Calculated properties

With r2SCAN, we obtain for a substitutional antimony impurity at the indium site in zinc-blende InP (charge 0, atom: Sb with 4 P at 2.65 to 2.70 Å, part of the defect) a net Bader charge on Sb in the ground state of 0.78 e.